Calculated properties

* the gas-phase silylation SiH2I2 + Si2H6 → SiH3SiH2I + SiH3I: transition-state theory with Eckart tunneling on ωB97M-V//ωB97X-D3(BJ) (remark: not checked against measurements) log10 of the rate constant in cm³ molecule⁻¹ s⁻¹ (100 °C, high-pressure limit) -45.4, log10 of the rate constant in cm³ molecule⁻¹ s⁻¹ (200 °C, high-pressure limit) -38.8, log10 of the rate constant in cm³ molecule⁻¹ s⁻¹ (300 °C, high-pressure limit) -34.5, log10 of the rate constant in cm³ molecule⁻¹ s⁻¹ (400 °C, high-pressure limit) -31.5
* a-InGaZnO₄ at a low density of 5.53 g/cm³, In atom (bonded to 5 O and 1 H; to 5 O without the defect; 1.94 Å from the defect) at interstitial H (charge -1; as H on metal; nearest metals Zn at 1.8 Å, In at 1.9 Å, Zn at 2.5 Å, Ga at 2.8 Å and In at 3.1 Å): LAK on r2SCAN geometries (remark: such values missed their lab check, which had only other elements; a learned potential made the glass; usually not the lowest form at this charge) quadrupole coupling C_Q of ¹¹⁵In -183 MHz
* the bcc W(110) / 4 atomic planes of bcc Ta(110) / hcp Ru(0001) junction, listed from the bottom up, matched at 5:5:6 surface cells, strained by up to 2.7%, each crystal's close-packed rows turned from the last one's by 0° then 19°: r2SCAN meta-GGA (remark: an idealized interface) interlayer spacing (between the lower W and the Ta) 2.27 Å, shortest W-Ta distance (between the lower W and the Ta) 2.79 Å
* monoclinic zirconium dioxide (P2₁/c), nitrogen–hydrogen complex (N_O–Hᵢ), charge -1, spin 1/2, on the O site with 3 Zr at a mean 2.09 Å, about C1 symmetry, nucleus: Zr with 7 O at 2.05 to 2.30 Å, 5.77 Å from the atom with the most spin: DD-PBE0 on HSE06 geometries (remark: hardly checked against measurements for such a metal; this charge is never the stable one; much of the isotropic part may be the PAW potential's error; the isotropic part is numerically unsure by about 3 MHz; the orbital term is left out, and may be large; the isotropic part lacks core polarization) isotropic ⁹¹Zr hyperfine coupling a -6.48 MHz
* gallium(III) oxide (Ga₂O₃) (C2/m), (1̄11) surface, β-gallia-type structure, axes b < c < a, β = 104°, 16.1 Å slab, relaxed in the 1×1 cell, cut between atomic planes 0.30 Å apart, with O outermost on both sides, for the Ga atom 0.85 Å below the outermost atom: r2SCAN meta-GGA outward displacement from the bulk site -0.05 Å, lateral displacement from the bulk site 0.09 Å, Bader charge 1.94 e, shortest Ga-O distance 1.832 Å
* coherent rutile TiO₂/SnO₂ multilayer with periodic (110) stacking, alternating layers 1 and 1 cation planes thick, no external stress, space group Pm, ideal rutile setting with a ≤ b: r2SCAN+rVV10 (remark: this method missed its lab check; the cell is polar, so this may be a frozen ferroelectric's response; undoped rutile TiO2 comes out much too soft) soft-mode frequency along a 73 cm-1, soft-mode frequency along b 73 cm-1, soft-mode frequency along c 73 cm-1, soft-mode share of the ionic permittivity along a 0.13, soft-mode share of the ionic permittivity along b 0.13, soft-mode share of the ionic permittivity along c 0.29
* 3C-SiC (F-43m), Cr on Si's site, charge +2, no free-carrier scattering: PBEsol (partly with r2SCAN force constants) + T-matrix and Boltzmann transport (remark: the same calculation in r2SCAN missed its lab check on dopants that give free carriers; the defect's scattering is probably a little low; may not be converged in the phonon mesh; from a small supercell, whose images affect the defect strongly) lattice thermal conductivity at 300 K (1e17 defects/cm³) 482 W/(m K), lattice thermal conductivity at 300 K (1e18 defects/cm³) 475 W/(m K), lattice thermal conductivity at 300 K (1e19 defects/cm³) 422 W/(m K), lattice thermal conductivity at 300 K (1e20 defects/cm³) 257 W/(m K), lattice thermal conductivity at 300 K (1e21 defects/cm³) 112 W/(m K)
* MoH(CO)₂ → MoH(CO) + CO (gas phase): B2GP-PLYP-D3(BJ)//ωB97X-D3(BJ) (remark: not checked against measurements) bond dissociation energy at 0 K 2.07 eV
* a-Al₂O₃ with an OH site density of 7.2 sites/nm², bis(cyclopentadienyl)cobalt adsorbed, simulation cell cross-section 1.11 nm²: transition-state theory on HSE06-D3(BJ)//r2SCAN+rVV10 (remark: not checked against measurements; one patch of a glass that a learned potential made; the slab has a lower form) Arrhenius activation energy of molecular desorption (250 °C) 0.83 eV, log10 of the rate constant of molecular desorption in s⁻¹ (150 °C) 7.1, log10 of the rate constant of molecular desorption in s⁻¹ (250 °C) 9.0, log10 of the rate constant of molecular desorption in s⁻¹ (350 °C) 10.2, log10 of the rate constant of molecular desorption in s⁻¹ (450 °C) 11.1
* surface step Mo(CH₃)Cl₄* + H* → MoCl₄* + CH₄* on the (321) face of molybdenum: rev-vdW-DF2 (remark: the barrier may be far too high, as the path may not begin at the reactant's lowest pose) Mo-C distance in the transition state (breaking bond) 2.33 Å, C-H distance in the transition state (forming bond) 1.38 Å, magnitude of the transition state's imaginary frequency (rigid slab) 757 cm-1, net Bader charge on the adsorbate in the transition state -1.55 e, zero-point correction to the forward barrier -0.03 eV
* reaction Co(tmeda)Cl2* → Co(tmeda)Cl* + Cl* on Co/Si-terminated CoSi(100), tmeda: tetramethylethylenediamine: harmonic transition-state theory on optB88-vdW//rev-vdW-DF2 (remark: the same calculation in rev-vdW-DF2 missed its lab check on barriers) log10 of the forward rate constant in s⁻¹ (200 °C) 10.6, log10 of the forward rate constant in s⁻¹ (300 °C) 11.2, log10 of the forward rate constant in s⁻¹ (400 °C) 11.6, log10 of the backward rate constant in s⁻¹ (300 °C, per site at unit coverages) 13.1, log10 of the reaction probability per collision from the gas (300 °C) 0.0
* SiCl4 adsorbed on Si-terminated PtSi(011) (axes b < a < c) precovered with 15.8 Si per nm², 1.58 nm² cell: rev-vdW-DF2 (remark: the search may have missed a lower arrangement of the layer) net Bader charge on the adsorbate -0.04 e, work function change on adsorption -0.11 eV, highest harmonic wavenumber of the adsorbate 593 cm-1